Fe$_{5}$Pd$_{7}$ in C2/m, no. 12; r2SCAN; compression modulus: 176 GPa
CrTi$_{16}$V$_{7}$O$_{40}$ in P1, no. 1; r²SCAN+U; cell volume per atom: 10.7 Å³ per atom